First-principles data

PET-OMAD-S (machine-learned potential) predicts that Ga2 In1 P2 Sb1 (Cm, No. 8) has an elastic Debye temperature of 291.7 K.
RPA@r2SCAN predicts that Ga3BN3As (P3m1) has an energy of formation of -0.5 eV/atom.
rVV10 gives Nb2SO3 (Pm) (remark: doubtful: the cell and its end members may not have kept one structure) an energy of mixing from NbO2 and NbS2 in the R3m structure of 23.82 meV/atom.
r²SCAN gives Ga5 N4 Sb1 (Imm2, No. 44) a density of states within about 0.2 eV of the Fermi level of 0.102 states/eV per atom.